| Compound | Space group | Theory | Remark | Result |
|---|---|---|---|---|
| MoW$_4$Nb | P3m1 | DFT-PBEsol | doubtful | density of states within about 0.2 eV of the Fermi energy 0.388 states/eV per atom |
| ordered MgSe$_{0.5}$Te$_{0.5}$ | R$\bar{3}$m | DFT-PBEsol | doubtful | static k value 21.1 |